| formula | symmetry | case | method | remark | result |
|---|---|---|---|---|---|
| BaNb₇O₉ (barium niobium oxide) | #123 | - | DFT-PBEsol | - | average DOS within approximately ±0.4 eV of the Fermi level 0.280 states/eV per atom |
| HfNb3Si2C6 | P3m1 | - | DFT-PBEsol | - | average DOS within approximately ±0.4 eV of the Fermi level 0.399 states/eV per atom |
| CuGeP₂ | #25 | - | DFT-PBEsol | - | average DOS within approximately ±0.4 eV of the Fermi level 0.319 states/eV per atom; energy per atom referenced to the I4̄2d atomic arrangement -17.51 meV/atom |
| LaCe2Sn3Bi6 | C2/m | +3% uniaxial strain along [010] | HISS | - | average DOS within approximately ±0.4 eV of the Fermi level 0.702 states/eV per atom |
| Os₉O₁₀ (osmium oxide) | #2 | on the lattice of Fe9O10 | MS0 | - | average DOS within approximately ±0.4 eV of the Fermi level 0.515 states/eV per atom |
| GdCo₂Ge₂ (gadolinium cobalt germanide) | #139 | +3% shear strain between [001] and [100] | DFT-r2SCAN | doubtful | average DOS within approximately ±0.4 eV of the Fermi level 0.498 states/eV per atom; ΔE vs. the undeformed cell -2.315 meV/atom; τ 2.907 GPa |
| HfPtCuIn | P4222 | - | DFT-PBEsol | - | average DOS within approximately ±0.4 eV of the Fermi level 0.494 states/eV per atom; energy per atom referenced to the F4̄3m atomic arrangement 125.9 meV/atom |
| Ti4Ga2Sn5Ge | Cm | - | LAK | - | average DOS within approximately ±0.4 eV of the Fermi level 0.395 states/eV per atom |
| MnCuCo4Sn2 | P4/mmm | +0.75% biaxial strain in the (001) plane | HISS | doubtful: it relaxed to a cell whose proportions differ from the given one's by over 8% | average DOS within approximately ±0.4 eV of the Fermi level 0.253 states/eV per atom; degree of spin polarisation around EF -20.19 %; largest atomic spin magnetic moment 4.205 Bohr magnetons; ΔE vs. the undeformed cell 0.736 meV/atom; average in-plane stress (tensile positive) 0.937 GPa |
| Mg3IrO6 | R-3 | +2% biaxial strain in the (0001) plane | revTPSS | - | average DOS within approximately ±0.4 eV of the Fermi level 0.626 states/eV per atom; ΔE vs. the undeformed cell 5.566 meV/atom; average in-plane stress (tensile positive) 4.242 GPa |
| UWB₄ (uranium tungsten boride) | #65 | - | OFR2 | - | average DOS within approximately ±0.4 eV of the Fermi level 0.683 states/eV per atom; degree of spin polarisation around EF 20.61 %; largest atomic spin magnetic moment 1.034 Bohr magnetons |
| Ge3Sc2Se2Te4 | R3m | - | DFT-HSE06 | - | average DOS within approximately ±0.4 eV of the Fermi level 0.127 states/eV per atom |
| intermetallic Pt₂Ag | #139 | - | DFT-PBEsol | doubtful: it relaxed to a cell whose proportions differ from the given one's by over 8% | average DOS within approximately ±0.4 eV of the Fermi level 1.049 states/eV per atom |
| In₈Ge₃ (indium germanide) | #12 | +3.6% biaxial strain in the (001) plane, other dimensions held | DFT-PBEsol | doubtful | average DOS within approximately ±0.4 eV of the Fermi level 0.481 states/eV per atom; ΔE vs. the undeformed cell 19.70 meV/atom |
| MnRbC₃N₃ | #225 | - | DFT-r2SCAN | - | average DOS within approximately ±0.4 eV of the Fermi level 0.212 states/eV per atom; degree of spin polarisation around EF -100 %; largest atomic spin magnetic moment 1.484 Bohr magnetons |
| Ga₂Ir₂Fe₂TiZr | #115 | P-4m2 order with 67% unlike pairs | DFT-r2SCAN | - | average DOS within approximately ±0.4 eV of the Fermi level 0.216 states/eV per atom; total energy with respect to the P4̄m2 configuration with 100% unlike-atom pairs 80.81 meV/atom |